Simulation summary

1. potassium indium selenide KInSe2 (P-3m1): rev-vdW-DF2 electron effective mass 0.13 m_0
2. rubidium potassium cadmium sulfide RbKCdS2 (I-4m2): r2SCAN electron effective mass 0.27 m_0
3. lithium strontium phosphide LiSrP (P4/nmm): PBEsol electron effective mass 0.20 m_0
4. barium strontium sulfide Ba2SrS3 (Immm): r2SCAN (remark: doubtful) electron effective mass 0.44 m_0
5. SnSi5 (I-4m2): r2SCAN electron effective mass 0.28 m_0
6. GaAlSeS (P3m1): PBEsol+D3(BJ) electron effective mass 0.44 m_0
7. In2Ga2S3Te (Cm): r2SCAN+D3(BJ) electron effective mass 0.19 m_0
8. lead magnesium tin telluride Pb2MgSnTe4 (P4mm): r2SCAN (remark: doubtful) electron effective mass 0.31 m_0
9. BAl2P2As (P3m1): HSE06 (remark: doubtful) electron effective mass 0.33 m_0
10. BiSbSeTe2 (P2/m): r2SCAN+D3(BJ) electron effective mass 0.10 m_0
11. LiCu3TiS4 (P-43m): HISS electron effective mass 1.68 m_0
12. SrPb3O4 (I4mm): SCAN electron effective mass 0.43 m_0
13. Cd4PbS4Se (R3m): SG4 electron effective mass 0.22 m_0
14. rubidium mercury indium bromide RbHgInBr6 (P312): r2SCAN electron effective mass 0.51 m_0
15. CaRu2S6 (P-31m): TASK (remark: doubtful) electron effective mass 2.49 m_0
16. cesium potassium bromide CsK2Br3 (P-3m1): WC electron effective mass 0.37 m_0
17. K4CdP2 (R-3m), on the lattice of K4CdAs2: LDA electron effective mass 0.25 m_0
18. Ga2Al3P2Sb3 (R3m): HSE06 electron effective mass 0.20 m_0
19. Ba2MgS2Cl2 (I4/mmm): HSE06 electron effective mass 0.79 m_0
20. mercury zinc selenide Hg2Zn3Se5 (R3m): r2SCAN (remark: doubtful: the gap is so narrow that the bands may be inverted) electron effective mass 0.04 m_0
21. Ga3AlSbAs3 (Pmm2): vdW-DF3-opt1 (remark: doubtful: the gap is so narrow that the bands may be inverted) electron effective mass 0.02 m_0
22. CaPbSSe (R3m): r2SCAN electron effective mass 0.26 m_0
23. barium gallium tantalum oxide BaGaTaO5 (C2/c): r2SCAN+D3(BJ) electron effective mass 0.72 m_0
24. ScAsSSe3 (P1): PBEsol electron effective mass 0.56 m_0
25. zinc thorium bromide ZnThBr6 (C2/m): optB86b-vdW electron effective mass 0.57 m_0
26. Cd4SbAsI2 (I-4): LDA electron effective mass 0.06 m_0
27. Mg2Cd4SeTe5 (P3m1): HSE06 electron effective mass 0.15 m_0
28. Mg6SeTe5 (R3): r2SCAN electron effective mass 0.21 m_0
29. TeAsBr (P3m1): r2SCAN+D3(BJ) electron effective mass 0.25 m_0
30. CsRbCa2AsSb (P4mm): LDA electron effective mass 0.20 m_0
31. Al3PO7 (R3m): r2SCAN electron effective mass 0.43 m_0
32. Ca3Se2Te (P-3m1): PBEsol electron effective mass 0.36 m_0